Simulation summary

Formula	System	Functional	Remark	Net Bader charge per area of the lower RhAl [e/nm²]	Net Bader charge per area of the upper IrAl [e/nm²]
the CsCl-type RhAl(110) / CsCl-type IrAl(110) junction	listed from the bottom up, strained by up to 0.3%, close-packed rows parallel	r2SCAN	an idealized interface	1.4	-1.4